Computed values

We ran r2SCAN ΔSCF on r2SCAN+rVV10 geometries on an F atom (bonded to Hf of the surface; accepting an H bond from O) of reacted XeF2 (split into Xe (with no bond to the surface) and 2 × F (on Hf)) on OH-terminated m-HfO2(001) (7.6 bridging OH nm⁻²) (surface concentration Γ = 0.95 nm⁻²) (remark: not checked against measurements; other products may be lower) and found that its F 1s XPS chemical shift referenced to the F atom bonded to Xe in the free XeF2 molecule is -2.90 eV, its F 1s BE shift, initial-state part (reference: F bonded to Xe in gas-phase XeF2) is -1.92 eV and its electronic relaxation part of the fluorine 1s XPS shift, referenced to F attached to Xe in XeF2 vapour is -0.98 eV.